Computed values

Within GGA-PBEsol, SmMn2Ga2 (I4/mmm, #139) (remark: not the ground state) is found to have a V/N of 17.6 A^3/atom.